Calculated properties

Calculations on RbNa2SbSeS3 [Cm] with DFT-PBEsol (remark: without LO-TO splitting) yield a maximum zone-center phonon frequency (no LO-TO splitting) of 367 1/cm.
Calculations on B1 HfN with DFT (LDA) (remark: without LO-TO splitting) yield a maximum zone-center phonon frequency (no LO-TO splitting) of 524 1/cm.
With HSE06+D3(BJ), we obtain for ordered In0.5Ga0.5At3 [C2] (remark: without LO-TO splitting) a maximum zone-center phonon frequency (no LO-TO splitting) of 166 1/cm.
With DFT-PBEsol, we obtain for Sc2RhAu [P4/mmm] (remark: without LO-TO splitting) a maximum zone-center phonon frequency (no LO-TO splitting) of 281 1/cm.
Calculations on Ti2GeO [R3m] with DFT-PBEsol (remark: without LO-TO splitting) yield a maximum zone-center phonon frequency (no LO-TO splitting) of 488 1/cm.
With DFT-r2SCAN, we obtain for La3AlO [Pm-3m] (+1.12% shear strain between [110] and [001]) (remark: without LO-TO splitting) a maximum zone-center phonon frequency (no LO-TO splitting) of 352 1/cm.
Calculations on ScAgCd2 [Fm-3m] (+0.8% biaxial strain in the (111) plane) with SevenNet-l3i5 (machine-learned potential) (remark: without LO-TO splitting) yield a maximum zone-center phonon frequency (no LO-TO splitting) of 161 1/cm.
Calculations on Ag2SeI4 [I4/m] with DFT-PBEsol (remark: without LO-TO splitting) yield a maximum zone-center phonon frequency (no LO-TO splitting) of 148 1/cm.
With DFT-PBEsol, we obtain for In5N3As2 [C2] (remark: without LO-TO splitting) a maximum zone-center phonon frequency (no LO-TO splitting) of 506 1/cm.
Calculations on HgHBr [P1] with rVV10 (remark: without LO-TO splitting) yield a maximum zone-center phonon frequency (no LO-TO splitting) of 4284 1/cm.
With DFT-PBEsol, we obtain for ordered Mg0.5Hg0.5S0.75Se0.25 [R3m] (-1% biaxial strain in the (11-20) plane) (remark: without LO-TO splitting) a maximum zone-center phonon frequency (no LO-TO splitting) of 356 1/cm.
Calculations on ordered CuGaS0.5Te1.5 [C2] with PET-MAD-S 1.6 (machine-learned potential) (remark: without LO-TO splitting) yield a maximum zone-center phonon frequency (no LO-TO splitting) of 292 1/cm.
Calculations on TaVB4 [Immm] with PET-OMat-S (machine-learned potential) (remark: without LO-TO splitting) yield a maximum zone-center phonon frequency (no LO-TO splitting) of 856 1/cm.
Calculations on Au4CuSi [Cmmm] with DFT-PBEsol (remark: without LO-TO splitting) yield a maximum zone-center phonon frequency (no LO-TO splitting) of 226 1/cm.
Calculations on ordered GaTe0.5S0.5 [P-3m1] with PET-OMat-S+D3(BJ) (machine-learned potential) (remark: without LO-TO splitting) yield a maximum zone-center phonon frequency (no LO-TO splitting) of 301 1/cm.
Calculations on Cd3SnSe4 [I-42m] (+2% uniaxial strain along [100]) with DFT-PBEsol (remark: without LO-TO splitting) yield a maximum zone-center phonon frequency (no LO-TO splitting) of 176 1/cm.
Calculations on rhombohedral As (-1% uniaxial strain along [11-20]) with HSE06+D3(BJ) (remark: without LO-TO splitting) yield a maximum zone-center phonon frequency (no LO-TO splitting) of 266 1/cm. Measurements on unstrained As (R-3m) find a highest zone-centre phonon of 257 cm⁻¹ (A1g mode, crystalline As, Raman spectroscopy).
With DFT-r2SCAN, we obtain for Ca2HgNAs [P4/mmm] (remark: without LO-TO splitting) a maximum zone-center phonon frequency (no LO-TO splitting) of 536 1/cm.
Calculations on ZrAuAl [P-6m2] with DFT-HSE06 (remark: without LO-TO splitting) yield a maximum zone-center phonon frequency (no LO-TO splitting) of 334 1/cm.
With SevenNet-l3i5 (machine-learned potential), we obtain for Cs3CuF6 [P-1] (at 6 GPa) (remark: doubtful; without LO-TO splitting) a maximum zone-center phonon frequency (no LO-TO splitting) of 494 1/cm.
With DFT-PBEsol, we obtain for Zr2Zn2Ag2InAl [P-4m2] (remark: without LO-TO splitting) a maximum zone-center phonon frequency (no LO-TO splitting) of 234 1/cm.
Calculations on FeSi-type RuSi [P213] (+1% uniaxial strain along [110], other dimensions held) with DFT-PBEsol (remark: without LO-TO splitting) yield a maximum zone-center phonon frequency (no LO-TO splitting) of 444 1/cm.
Calculations on Mg2Cd3Te5 [R3m] (-3% biaxial strain in the (10-10) plane) with DFT-PBEsol (remark: without LO-TO splitting) yield a maximum zone-center phonon frequency (no LO-TO splitting) of 278 1/cm.
Calculations on ordered MnS0.8Se0.2 [Cm] (on the lattice of Cd5S4Se) with DFT-r2SCAN (remark: without LO-TO splitting) yield a maximum zone-center phonon frequency (no LO-TO splitting) of 262 1/cm.